Calculated properties

| Formula | Case | Theory | Remark | Nuclear quadrupole coupling constant C_Q of ¹⁷O [MHz] | EFG asymmetry parameter η |
|---|---|---|---|---|---|
| amorphous InGaZnO4 (cooled at 270 K/ps) | O atom (neighbours Ga at 1.85 Å (which has 4 O), Ga at 1.95 Å (5 O), Zn at 2.10 Å (4 O), In at 2.24 Å (5 O); 2.92 Å from the defect) at an O vacancy (charge +2; the missing O was bonded to 2 In and 1 Ga; nearest metals In at 2.6 Å, In at 2.6 Å, Zn at 2.8 Å, In at 2.9 Å and Ga at 3.1 Å) | LAK on r²SCAN geometries | such values missed their lab check; a learned potential made the glass | 2.82 | 0.21 |